First-principles data

compound & space group & theory & remark & result \\
\hline
triclinic TiAl$_{7}$InLa$_{7}$O$_{24}$ & P1, #1 & r2SCANh & the magnetic order is undecided & largest atomic moment 0.69 μB; magnetisation 0.03 T; lead of parallel spins over the best other order 0.0 meV per magnetic atom \\
Ba7CaW16O48 & C2/m & r2SCAN+U & the magnetic order is undecided & largest atomic moment 0.46 μB; magnetisation 0.17 T; lead of parallel spins over the best other order 0.0 meV per magnetic atom \\
orthorhombic Yb$_{2}$CaO$_{4}$ & Pnma, #62 & r2SCAN & the magnetic order is undecided & largest atomic moment 0.93 μB; magnetisation 0.25 T; lead of parallel spins over the best other order 0.0 meV per magnetic atom \\
orthorhombic V$_{5}$Nb$_{3}$ & Cmmm, #65 & r2SCAN & the magnetic order is undecided & largest atomic moment 0.67 μB; magnetisation 0.00 T; size of the spin polarisation at Fermi level 0.00 % \\
PbW17Se36 & P-6m2 & r2SCAN+rVV10 & the magnetic order is undecided & largest atomic moment 0.18 μB; magnetisation 0.02 T; lead of parallel spins over the best other order 0.0 meV per magnetic atom \\
orthorhombic Mn$_{5}$B$_{6}$ & Cmmm, #65 & r2SCAN & - & largest atomic moment 2.43 μB; magnetisation 1.46 T; size of the spin polarisation at Fermi level 23 %; lead of parallel spins over the best other order 8 meV per magnetic atom \\
Ta4V9 & R-3m & r2SCAN & the magnetic order is undecided & largest atomic moment 0.71 μB; magnetisation 0.06 T; size of the spin polarisation at Fermi level 17 %; lead of parallel spins over the best other order 3 meV per magnetic atom \\
Sr7CaRu8F48 & P-1 & r2SCAN & the magnetic order is undecided & largest atomic moment 1.16 μB; magnetisation 0.00 T; lead of parallel spins over the best other order 0.0 meV per magnetic atom \\
monoclinic HfU$_{3}$N$_{4}$ & P2/c, #13 & r2SCAN & - & largest atomic moment 1.57 μB; magnetisation 0.55 T; size of the spin polarisation at Fermi level 47 %; lead of parallel spins over the best other order 5 meV per magnetic atom \\
triclinic WFeLaCaO$_{6}$ & P1, #1 & r2SCAN+U & - & largest atomic moment 3.42 μB; magnetisation 0.00 T; lead of parallel spins over the best other order -30 meV per magnetic atom \\
cubic Zn$_{4}$Ag$_{3}$F$_{12}$ & Im$\bar{3}$, #204 & r2SCAN+rVV10 & the magnetic order is undecided & largest atomic moment 0.23 μB; magnetisation 0.05 T; size of the spin polarisation at Fermi level 100 %; lead of parallel spins over the best other order 0.0 meV per magnetic atom \\
monoclinic Bi$_{8}$Ge$_{7}$MoTe$_{20}$ & Cm, #8 & r2SCAN+rVV10 & the magnetic order is undecided & largest atomic moment 2.30 μB; magnetisation 0.04 T; size of the spin polarisation at Fermi level 41 %; lead of parallel spins over the best other order 2 meV per magnetic atom \\
tetragonal Fe$_{7}$Mn$_{6}$ & I4/mmm, #139 & r2SCAN & - & largest atomic moment 3.81 μB; magnetisation 0.00 T; size of the spin polarisation at Fermi level 0.00 % \\
triclinic Na$_{32}$Mn$_{7}$O$_{32}$C & P1, #1 & r2SCAN+U & the magnetic order is undecided & largest atomic moment 2.39 μB; magnetisation 0.26 T; lead of parallel spins over the best other order 0.0 meV per magnetic atom \\
MnSc7In8Se16 & C2/m & HSEsol & - & largest atomic moment 4.46 μB; magnetisation 0.07 T \\
Li16Fe8B7CO32 & C2 & HSE06 & the magnetic order is undecided & largest atomic moment 3.79 μB; magnetisation 0.02 T; lead of parallel spins over the best other order -7 meV per magnetic atom \\
trigonal MnNi$_{7}$O$_{16}$ & P$\bar{3}$m1, #164 & r2SCAN+U+rVV10 & - & largest atomic moment 2.61 μB; magnetisation 0.00 T; lead of parallel spins over the best other order -11 meV per magnetic atom \\
CrBrCl2 & C2/m & r2SCAN+rVV10 & the magnetic order is undecided & largest atomic moment 2.72 μB; magnetisation 0.37 T; lead of parallel spins over the best other order 0.0 meV per magnetic atom \\
hexagonal ZnTi$_{4}$N$_{2}$ & P6$_{3}$/mmc, #194 & r2SCAN & the magnetic order is undecided & largest atomic moment 0.22 μB; magnetisation 0.09 T; size of the spin polarisation at Fermi level 7 %; lead of parallel spins over the best other order 2 meV per magnetic atom \\
tetragonal MnPrGe & P4/nmm, #129 & r2SCAN & 4f moments left out & largest atomic moment 3.93 μB; magnetisation 0.00 T; size of the spin polarisation at Fermi level 0.00 %; lead of parallel spins over the best other order -172 meV per magnetic atom \\
monoclinic TaSi$_{15}$B$_{8}$P$_{8}$ & C2, #5 & r2SCAN & the magnetic order is undecided & largest atomic moment 0.29 μB; magnetisation 0.02 T \\
TiLuO$_{3}$ perovskite & - & r2SCAN+U & - & largest atomic moment 0.68 μB; magnetisation 0.21 T; lead of parallel spins over the best other order 4 meV per magnetic atom \\
hexagonal Ca$_{5}$Sb$_{3}$ & P6$_{3}$/mcm, #193 & r2SCAN & the magnetic order is undecided & largest atomic moment 0.07 μB; magnetisation 0.04 T; size of the spin polarisation at Fermi level 22 % \\
Ag8Bi7CrF32 & C2/m & r2SCAN0 & the magnetic order is undecided & largest atomic moment 2.46 μB; magnetisation 0.05 T \\